DFT results

SevenNet-l3i5+D3(BJ) (machine-learned potential) predicts that monoclinic NbOBr$_2$ [C2] has a heat of formation of -1.65 eV per atom.

PET-OMat-S (machine-learned potential) predicts that tetragonal CaNiSiGe$_2$ [I4mm] has a heat of formation of -0.44 eV per atom.

GGA-PBEsol predicts that Sc3Te [Cmcm] has a heat of formation of -0.65 eV per atom.

GGA-PBEsol gives tetragonal LiMg$_2$NS [P4/mmm] a heat of formation of -1.04 eV per atom.

PET-OMAD-S (machine-learned potential) predicts that CaCd2C3N6 [C2/m] has a heat of formation of -0.30 eV per atom.

MACE-MPA-0 (machine-learned potential) predicts that tetragonal Na$_2$RuO$_2$Cl$_4$ [I4/mmm] has a heat of formation of -1.15 eV per atom.

GGA-PBEsol predicts that triclinic ordered Mg$_{0.25}$Zn$_{0.75}$SiAs$_2$ [P1] has a heat of formation of -0.19 eV per atom.

TM predicts that hexagonal Hf$_4$InPC$_2$ [P-6m2] has a heat of formation of -1.01 eV per atom.

GGA-PBEsol predicts that tetragonal ordered BeSn$_{0.5}$Ge$_{0.5}$P$_2$ [I-4] has a heat of formation of -0.25 eV per atom.

PET-OMat-S (machine-learned potential) gives orthorhombic intermetallic ScAu$_4$In [Cmmm] a heat of formation of -0.51 eV per atom.

SG4 predicts that monoclinic Sn$_3$Si$_2$Ge$_4$C$_3$ [Cm] has a heat of formation of 0.39 eV per atom.

r²SCAN predicts that orthorhombic zirconium titanium niobium nitride ZrTiNbN$_3$ [Imm2] has a heat of formation of -1.65 eV per atom.

HSE predicts that MgAg2SiSe4 [I-42m] has a heat of formation of -0.59 eV per atom.

r2SCAN+rVV10 gives rhombohedral ordered Al$_{0.5}$In$_{0.5}$S [R-3m] (remark: doubtful: it includes the strain energy of another functional's geometry) a heat of formation of -0.92 eV per atom.

GGA-PBEsol gives Rh4As4Se3S [R3] a heat of formation of -0.64 eV per atom.

rev-vdW-DF2 predicts that orthorhombic SiS$_2$ has a heat of formation of -0.74 eV per atom. Experiment gives SiS2 (Ibam) a formation enthalpy of -250.6 kJ/mol (298 K).